Calculated properties

DFT-HSE06 predicts that a complex of La incorporated on the Zr sublattice and Ta incorporated on the Zr sublattice in m-zirconium dioxide (charge +1, spin 1/2, about C1 symmetry, nucleus: La with 7 O at 2.24 to 2.46 Å, part of the defect, 4.42 Å from the atom with the most spin) (remark: a lower, rearranged state exists) has a site spin magnetisation (Voronoi-cell integration) of 0.017 electrons, an integrated s spin density inside the atomic PAW sphere of 0.002 electrons, a l = 1 component of the spin population in the atom's PAW sphere of 0.011 electrons, a d-orbital spin population in the atom's PAW sphere of 0.003 electrons and a f-orbital spin population in the atom's PAW sphere of 0.002 electrons.